Calculated properties

formula & theory & shortest distance to an Cu atom at the transition state of the lowest-barrier hop [Å] & transition-state height above the clean surface's topmost atom, for the lowest-barrier hop [Å] & Bader charge at the transition state of the lowest-barrier hop [e] & magnitude of the adatom's Hirshfeld magnetic moment (spin only) at the easiest hop's transition state [Bohr magnetons] \\
\hline
a single Mo adatom on Cu(111) under 3% of biaxial compression & r2SCAN+rVV10 & 2.54 & 2.09 & 0.44 & 4.26 \\